crystal & symmetry & method & remark & DOS within ~0.4 eV of E$_F$ [states/eV per atom] \\
\hline
Ba$_3$Sc$_2$O$_7$ & I4/mmm & DFT (PBEsol) & doubtful: the average over energy may be far from the value at the Fermi level itself, and can even change the other way & 0.933 \\